Simulation summary

ωB97M-V/SMD//B3LYP-D4 gives the transition state in the aqueous cleavage of the Zn-S bond of Zn(OH)(H2O)2-SH (a cluster model of ZnS) by water (3 further explicit waters, in pure water, hydrolysis; at this point: Zn-O forms and Zn-S breaks) a Zn-S WBO (bond to leaving group) of 0.07, a central Zn atomic charge (IAO) of 1.54 e, an IAO charge on the leaving S of -0.84 e and a Wiberg bond index (WBI) for the incipient Zn–O bond of 0.13.